DFT results

At the r²SCAN level, SrNi2N2 (space group No. 141) shows a maximum local magnetic moment of 1.09 Bohr magnetons, a magnetisation μ0M of 0.00 T and an energy by which FM order is favored over the best competing order of -14 meV per magnetic atom.

At the r2SCAN+U level, double perovskite Ca2FeOsO6 shows a crystal density of 6.16 g cm⁻³ and a signed distance to the hull of all other phases (positive above) of -37 meV atom⁻¹.

At the r²SCAN level, Cu2AuGe (space group No. 51) shows a crystal density of 10.46 g cm⁻³ and a signed distance to the hull of all other phases (positive above) of 31 meV atom⁻¹.

According to r²SCAN, Y2ScZrO5N (space group P1) has a volume of 13.2 Å3/atom.

At the r²SCAN level, Zn3TiO5 (space group No. 29) shows a volume of 11.4 Å3/atom.

At the r²SCAN level, the (210) surface of TiMn3Co8Si4 (space group Pm-3m) shows a surface energy per unit area of 2.69 J/m².

At the r²SCAN level, the (0001) surface of BiIr2O6 (space group P-31m) shows a work function φ of 4.39 eV.

At the the relaxation of a second structure type (r2SCAN) level, SrAuP (space group No. 194) shows a change in DFT band gap on going to the half-Heusler structure of 0.00 eV and a [V(half-Heusler) − V(initial)]/V(initial) of 6.4 %.

At the r²SCAN level, Zr4WMo3B4N4 (space group No. 25) shows a G-modulus of 192 GPa and a Young's modulus of elasticity of 473 GPa.

According to r2SCAN+rVV10, Ba3Mn2Cu4As2Te4 (space group No. 139) has a signed distance to the hull of all other phases (positive above) of 117 meV atom⁻¹.

According to r²SCAN, the (103) face of chalcopyrite CuFeS2 has a surface energy per unit area of 0.79 J/m².

At the r²SCAN level, Co2ZnGa (space group No. 139) shows a maximum local magnetic moment of 1.16 Bohr magnetons, a magnetisation μ0M of 0.00 T, an absolute spin polarisation at the Fermi level of 0.00 % and an energy by which FM order is favored over the best competing order of -31.1 meV per magnetic atom.

At the HSE level, BiOI (space group No. 156) shows a calculated minimum direct band gap of 2.74 eV and a calculated band gap with SOC of 1.05 eV. As measured, BiOI (P4/nmm) has a smallest direct gap of 1.94 eV (298 K, optical absorption). As measured, BiOI (matlockite (PbFCl) type, P4/nmm) has a band gap of 1.79 eV.

At the r²SCAN level, Ag2Mg2SiO5 (space group No. 40) shows a volume of 12.5 Å3/atom.

At the r²SCAN level, IrWO6 (space group No. 148) shows a volume of 13.1 Å3/atom.

According to r²SCAN, Ti5Fe2SiC5 (space group P4/mmm) has an enthalpy of formation of -0.77 eV/atom.